Compound  Space group  System  Method  Density of states within about 0.4 eV of the Fermi level [states/eV per atom]
TiVSiGe  Pmmn  1 + 1 superlattice  PBEsol  0.639
Pb4C2SnGe  P3m1  superlattice with a 1 + 1 repeat  LDA  0.376